Calculated properties

r²SCAN+rVV10 gives a Cl atom (in Cl3Hf; bonded to Hf, and to 3 Ta of the surface; one of 2 alike) of the adsorbed product of the step HfCl4 → HfCl3* + Cl* on bare Ta(110) (coverage 0.81 per nm²) (remark: the product may have lower forms) a bond length Cl-Hf of 2.58 Å, a shortest bond length Cl-Ta (to the surface) of 2.65 Å, a longest bond length Cl-Ta (to the surface) of 2.69 Å and a height above the adsorbate-free surface's top heavy atom of 2.0 Å.
PBEsol on HSE06 geometries predicts that a pair made of Zr-site Al and Zr-site Al in baddeleyite (ZrO<sub>2</sub>) (charge -1, spin 1/2, about C1 symmetry, nucleus: Zr with 7 O at 2.09 to 2.25 Å, 4.0 Å from the atom with the most spin) (remark: this charge is never the stable one; the isotropic part is numerically unsure by about 3 MHz; the isotropic part lacks core polarization) has an isotropic ⁹¹Zr hyperfine coupling a of 0.76 MHz.
r2SCAN meta-GGA gives interstitial H near the interface of amorphous La2O3 on amorphous SiO2 (3.5 Å into the amorphous SiO2 from interface 2, bonded to 1 O at charge +1, bonded to 1 Si at charge -1, Fermi level at the VBM of amorphous La2O3, against H2 molecules) (remark: one site in one model; not checked against measurements) a formation energy (charge 0) of 2.30 eV.
HSE06+D3(BJ)//r²SCAN+rVV10 predicts that a single Ir adatom on bare InP(110) (including any reaction with the surface) (remark: the same calculation in r2SCAN+rVV10 missed its lab check; it reacts with the surface, and a lower structure may well be missing) has a binding energy against the free atom (positive if bound) of 5.94 eV.
r²SCAN on r²SCAN+rVV10 geometries gives a free-standing (010) film of 5 cation layers cut from monoclinic (P21/c) HfO2 (bare) (remark: not checked against measurements) a surface energy (mean of both faces) of 1.57 J/m2, an energy relative to the bulk monoclinic (P21/c) phase of 515.9 meV per cation and a magnitude of the difference between its faces' vacuum levels of 0.00 eV.
G0W0@ωB97X-D3(BJ)//ωB97X-D3(BJ) gives gaseous SiH2(OMe)2 (name: dimethoxysilane) a binding energy of occupied level 1 (counted from the highest, with levels of like energy grouped) of 11.1 eV, a binding energy of occupied level 2 (counted from the highest, with levels of like energy grouped) of 11.4 eV, a binding energy of occupied level 3 (counted from the highest, with levels of like energy grouped) of 11.5 eV, a binding energy of occupied level 4 (counted from the highest, with levels of like energy grouped) of 12.5 eV, a binding energy of occupied level 5 (counted from the highest, with levels of like energy grouped) of 12.9 eV and a binding energy of occupied level 6 (counted from the highest, with levels of like energy grouped) of 14.4 eV.
HISS + transition-state theory with a kT/h prefactor predicts that an N dangling bond (backed by three Ga) near the interface of Al2SiO5 on GaN(0001) (1.1 Å into the GaN from interface 2, the N face, (000-1), of GaN against Al2SiO5, total charge +1, reaction: among the atoms of N-H + H on an anion, a step that breaks N-H and O-H and forms N-H and O-H) (remark: one path at one site in one model; a more direct path may be much lower; more than one step, with one saddle converged; not checked against measurements) has a log10 of the zero-point-corrected reverse rate per second (at 125 °C) of -9.9 and a log10 of the zero-point-corrected reverse rate per second (at 400 °C) of -0.3.
DD-PBE0 on HSE06 geometries gives a pair made of Sn-site In and Sn-site Nb in rutile SnO<sub>2</sub> (charge +1, spin 1/2, about Cs symmetry, nucleus: Sn with 6 O at 2.05 to 2.08 Å, 4.77 Å from the atom with the most spin, mean of 2 alike) (remark: the isotropic part lacks core polarization) an isotropic ¹¹⁹Sn hyperfine coupling a of 16.8 MHz and an axial ¹¹⁹Sn hyperfine coupling b (A∥ = a + 2b) of -0.89 MHz.
HISS predicts that N vacancy close to the GaN(0001)/Al<sub>2</sub>O<sub>3</sub> interface (6.1 Å into the GaN from interface 2, the N face, (000-1), of GaN against Al2O3, total charge +2, reaction: H in the N vacancy → the vacancy + H on a nearby anion) (remark: one path at one site in one model; not checked against measurements) has a forward barrier of 2.65 eV.
r2SCAN meta-GGA gives monoclinic ZrO<sub>2</sub> of space group P21/c doped with V at a 6.25% cation-site fraction and N at a 3.12% anion-site fraction (stress-free, Zr<sub>30</sub>V<sub>2</sub>O<sub>62</sub>N<sub>2</sub> SQS supercell, one configuration) (remark: not checked against measurements) an energy relative to the polar Pca21 phase of -49.8 meV per formula unit.
ωB97M-V/SMD//B3LYP-D4 gives the third intermediate in the aqueous cleavage of the Si-N bond of Si(NH2)(OH)2-NH2 (a cluster model of silicon nitride) by HF with HCl (3 further explicit waters, etchant at 1 mol/L, its parts already together, associative path; at this point: adduct) a Si-N Wiberg bond order (bond to the leaving group) of 0.47, an intrinsic atomic orbital charge on the central Si of 1.90 e, an intrinsic atomic orbital charge on the leaving N of -0.77 e and a Si-F Wiberg bond order (new bond) of 0.58.
rev-vdW-DF2 predicts that cyclo[CCH<sub>2</sub>CH<sub>2</sub>CHCHCH<sub>2</sub>CH<sub>2</sub>CH]* + O* → cyclo[CCCH<sub>2</sub>CH<sub>2</sub>CHCHCH<sub>2</sub>CH<sub>2</sub>]* + OH* on Ir(100) (remark: not checked against measurements) has a reaction energy (each species adsorbed separately) of -0.82 eV.
r²SCAN molecular dynamics predicts that the recoil ejection of AlCl from the surface of (111) surface of aluminum, initially bare, with 1.2 chlorine atoms added per square nanometer (kick along the outward normal to the group fragment of 1 Al and 1 Cl as a whole, which has 6 Al-Al bonds to the surface and whose Al lies 2.18 Å below the highest atom, 0.83 nm² cell at 0 K, one trajectory after a recoil of 2.819 eV) has a rise of the fragment of 1 Al and 1 Cl (at 17.19 fs) of 0.50 Å, a rise of the fragment of 1 Al and 1 Cl (at 35.85 fs) of 1.03 Å, a rise of the fragment of 1 Al and 1 Cl (at 57.03 fs) of 1.55 Å, a rise of the fragment of 1 Al and 1 Cl (at 80.34 fs) of 2.01 Å, a rise of the fragment of 1 Al and 1 Cl (at 115.4 fs) of 2.52 Å and a rise of the fragment of 1 Al and 1 Cl (at 162.15 fs) of 3.01 Å.
r²SCAN+rVV10 predicts that the reaction Zn-O + NH3 → Zn-NH2 + H-O of one molecule with one Zn-O bond in a-ZnSnO<sub>3</sub> (for one 2.1 Å bond taken as typical, with O (coordinated to 3 Zn and 1 Sn, at 89°, 107° and 148° to the bond) displaced from the attacked Zn (6-fold coordinated by O)) (remark: barely checked against measurements; a learned potential made the glass; other bonds change too; probably about 0.2 eV too low, to judge by coupled cluster on molecules; the search is unsure in glasses with a metal; includes the molecule's move from another atom, where it may react more easily) has an activation barrier (from the molecule's lowest state beside the bond) of 0.54 eV.
ωB97M-V/C-PCM//B3LYP-D4 predicts that the aqueous cleavage of the Ge-O bond of Ge(OH)F2-OSiH3 (a cluster model of SiGe's oxide) by HF (3 further explicit waters, etchant at 1 mol/L, associative path) (remark: this method missed its lab check; the change with temperature is unreliable; another path, with a much lower barrier, may be taken instead) has a log10 of the Eyring rate per bond in s⁻¹ (80 °C, 1 mol/L of etchant) of 7.2.
HSE06 on r²SCAN geometries gives an O atom (bonded to 4 In; 2.84 Å from the defect) at two interstitial H from a split H2 (charge 0; as one H on metal and a hydroxyl; the metals nearest to either H are In at 1.7 Å, In at 2.7 Å, In at 2.8 Å, In at 2.9 Å and In at 3.2 Å) in amorphous In<sub>2</sub>O<sub>3</sub> (remark: such values missed their lab check; a learned potential made the glass; includes a lasting rearrangement of the glass) a quadrupole coupling C_Q of ¹⁷O of -3.78 MHz.
RPBE ΔSCF on r²SCAN+rVV10 geometries gives an O atom (bonded to C, and to Pt of the surface) of intact adsorbed acetic acid on bare Pt(111) surface (surface coverage 0.94 nm⁻²) (remark: not checked against measurements) a core-level O 1s binding-energy shift (relative to O bonded to C in gaseous AcOH, after adding the adsorbate-free surface's work function) of -0.78 eV.
harmonic transition-state theory on optB88-vdW//rev-vdW-DF2 predicts that SiH<sub>3</sub>N(CH<sub>3</sub>)<sub>2</sub>* dissociation to SiH<sub>2</sub>N(CH<sub>3</sub>)<sub>2</sub>* + H* on the (111) face of Si-terminated CoSi<sub>2</sub> carrying 3.6 CO per nm² (cell cross-section 1.12 nm^2) (remark: the same calculation in rev-vdW-DF2 missed its lab check on clean surfaces' barriers; may be too fast, as any rise to the separated fragments isn't counted) has a log10 of the forward rate constant in s⁻¹ (200 °C) of 4.9, a log10 of the forward rate constant in s⁻¹ (300 °C) of 6.1 and a log10 of the forward rate constant in s⁻¹ (400 °C) of 7.0.
DFT (PBEsol) predicts that H occupying an interstitial site at a ⟨100⟩ dislocation of edge character in Mo (Im-3m, no. 229) (b = ⟨100⟩, ξ ∥ ⟨011⟩, (011) glide plane, defect repeated periodically every 8.9 Å along the line) has a distance from H to its nearest atom (at the core) of 1.94 Å, a Löwdin charge of H (at the core) of -0.17 e, a distance of its best site from the core's centre of 1.8 Å and an excess Voronoi volume of its best site in the clean core of 13.5 %.
DFT (PBEsol) predicts that the Na interstitial in β-Si<sub>3</sub>N<sub>4</sub> (P6<sub>3</sub>/m, no. 176) (charge state +1) (remark: rough, as an atom is too loosely held to be harmonic) has a stretching force constant between Na and N (the 6 nearest N) of 0.4 eV/Å².
r2SCAN meta-GGA predicts that an As dangling bond (backed by two Ga) near the interface of Al2O3 on As-terminated GaAs(001) (0.7 Å into the GaAs from interface 1, the upper As-terminated (001) face of GaAs against Al2O3, total charge 0, reaction: among the atoms of As• + NH3, a step that breaks As-As, Al-N and N-H and forms As-N, As-H and Al-N) (remark: one path at one site in one model; a more direct path may be much lower; not checked against measurements) has an energy of the transition state relative to the neutral dangling bond alone and NH3 in the gas of 2.02 eV.
binary-encounter-Bethe (BEB) theory on G0W0 levels//ωB97X-D3(BJ) predicts that gaseous Si(OMe)2(OiPr) (name: isopropoxodimethoxosilicon) (remark: this method missed its lab check) has a peak total electron-impact ionization cross section of 23.0 Å².
RPBE gives diffusion of the pair of substitutional Zn and a vacancy on Si sites along the (011) twin boundary in C54 TiSi2 (axis convention a < b < c (shortest to longest)) (remark: not checked against measurements) a migration barrier (along [100]) of 0.89 eV, a migration barrier (along [01-1]) of 0.92 eV, a migration barrier in the easiest direction minus the bulk's of 0.03 eV and a migration barrier in the easiest direction minus the bulk's, plus the segregation energy of -0.44 eV.
LC-ωPBE-D3(BJ)/SMD//B3LYP-D4 gives the oxidation of the Si–Ge bond in Si(GeH<sub>3</sub>)<sub>3</sub>-GeH<sub>3</sub> (a cluster model of SiGe) by aqueous H<sub>2</sub>O<sub>2</sub> in the presence of NH<sub>3</sub> (stepwise oxidation mechanism, with 3 additional explicit waters, etchant as a preformed complex at 1 M) (remark: this method missed its lab check) a Gibbs energy of the reactant complex relative to the separated reactants (25 °C) of 25.5 kJ/mol, a Gibbs energy of the first transition state relative to the separated reactants (Si-O forms, 25 °C) of 72.9 kJ/mol, a Gibbs energy of the intermediate relative to the separated reactants (adduct, 25 °C) of 71.2 kJ/mol, a Gibbs energy of the second transition state relative to the separated reactants (Ge-O forms, Si-Ge breaks and O-O breaks, 25 °C) of 125.6 kJ/mol and a Gibbs energy of the product complex relative to the separated reactants (25 °C) of -367.5 kJ/mol.
r2SCAN meta-GGA gives an O atom (bonded to 1 In and 2 Ga; 3.36 Å from the defect) at an O vacancy (charge +2; the missing O was bonded to 2 In, 1 Ga and 1 Zn; nearest metals In at 2.3 Å, In at 2.6 Å, Zn at 2.7 Å, Ga at 2.7 Å and In at 3.4 Å) in a-InGaZnO (In:Ga:Zn = 2:3:1) (remark: such values missed their lab check; a learned potential made the glass) a quadrupole coupling C_Q of ¹⁷O of 5.86 MHz and a field-gradient asymmetry η of 0.10.
PBEsol on HSE06 geometries predicts that a pair made of Ga-site Ca and N-site P in wurtzite GaN (charge 0, spin 1/2, about C3v symmetry, nucleus: P with 3 Ga at 2.23 Å and 1 Ca at 2.61 Å, part of the defect and with the most spin) has a net spin on the atom (in its Voronoi cell) of 0.500 electrons.
PBEsol (partly with r²SCAN force constants) + T-matrix and Boltzmann transport predicts that Al-site Sc in alpha-Al<sub>2</sub>O<sub>3</sub> (R-3c, no. 167) (q = -1, spin 1/2, defects at 1×10²⁶ m⁻³, phonon-electron scattering omitted, mean over crystal directions) (remark: the same calculation in r2SCAN missed its lab check on dopants that give free carriers; the defect's scattering is probably a little low; leaves out scattering by the defect's spin or reorientation; sensitive to a small gap between the defect's levels) has a lattice thermal conductivity at 200 K of 54.8 W/(m K), a lattice thermal conductivity at 400 K of 22.4 W/(m K) and a lattice thermal conductivity at 600 K of 14.8 W/(m K).
harmonic transition-state theory on RPBE//rev-vdW-DF2 predicts that *CH<sub>3</sub>CH(CH<sub>3</sub>)OH → *CH<sub>3</sub>CH(CH<sub>3</sub>)O + *H over Co(0001) has a log10 of the forward rate constant in s⁻¹ (200 °C) of 4.5, a log10 of the forward rate constant in s⁻¹ (300 °C) of 6.0, a log10 of the forward rate constant in s⁻¹ (400 °C) of 7.0, a log10 of the backward rate constant in s⁻¹ (300 °C, per site at unit coverages) of 1.3 and a log10 of the reaction probability per collision from the gas (300 °C) of -11.6.
HSE06 hybrid DFT predicts that an adatom of In on free-standing monolayer 1T-ZrS2 has a most stable charge with Fermi level in mid gap of 1 e, a highest stable charge of 1 e and a lowest stable charge of 0.00 e.
r2SCAN meta-GGA gives a silicon dangling bond back-bonded to three silicon atoms near the interface of HfSiO<sub>4</sub> with Si(001) (0.6 Å into the Si from interface 1, the upper (001) face of Si against HfSiO4, total charge -1, reaction: Si-H + H in a bond of the channel → bare Si + H2) (remark: one path at one site in one model; the bonds that change differ from those named; the same calculation in HSE06 missed its lab check) a forward barrier of 0.82 eV, a reverse barrier of 0.84 eV and a reaction energy (final less initial state) of -0.02 eV.
HSE06 ΔSCF gives an O atom (bonded to 2 Si at 1.63 to 1.64 Å with an angle of 135°; 2.8 Å from the defect's centre; 4.4 Å into the amorphous Si4O5N2 from the other interface) at an O vacancy (charge 0; 4.2 Å into the amorphous Si4O5N2 from the interface) in a stack of Si<sub>4</sub>O<sub>5</sub>N<sub>2</sub>/Si(001) interface (remark: atoms' shifts narrowly missed their lab check; one small model of the interface) a core-level O 1s binding-energy shift (relative to the same atom without the defect) of 0.04 eV.
detailed balance with unit sticking on optB88-vdW//rev-vdW-DF2 predicts that SiI<sub>3</sub>OCH<sub>3</sub>/ZrSi<sub>2</sub>(021) (c < a < b setting, Si-terminated) (remark: the same calculation in rev-vdW-DF2 missed its lab check on binding energies) has a log10 of the desorption rate constant in s⁻¹ (200 °C) of 8.3, a log10 of the desorption rate constant in s⁻¹ (300 °C) of 9.9 and a log10 of the desorption rate constant in s⁻¹ (400 °C) of 11.0.